With r2SCAN+U, we obtain for MnO7ReV (No. 146) a volume of 19 Å³ per atom.
With r2SCAN+D4, we obtain for Cl2S3Se2 (No. 5) a volume of 27 Å³ per atom.
With DFT-r2SCAN, we obtain for K9Pb (P63/m) a volume of 67 Å³ per atom.
With DFT-r2SCAN, we obtain for FeNiP (No. 129) a volume of 11 Å³ per atom.